Compound; System; Functional; Remark; ²⁷Al quadrupolar coupling constant [MHz]; Spin density integrated over the atom's Voronoi cell [electrons]
wurtzite AlN; (O_N + Ge_Al) complex, charge +1, spin 1/2, about Cs symmetry, nucleus: Al with 4 N at 1.87 to 1.90 Å, 6.31 Å from the atom with the most spin, mean of 2 alike; PBEsol on HSE06 geometries; this charge is never the stable one; 2.00; 0.002
sapphire (Al₂O₃); (N_O + Ga_Al) complex, charge +2, spin 1/2, about C1 symmetry, nucleus: Al with 5 O at 1.84 to 1.98 Å and 1 N at 1.96 Å, 1.96 Å from the atom with the most spin; PBEsol on HSE06 geometries; -; 4.40; -0.003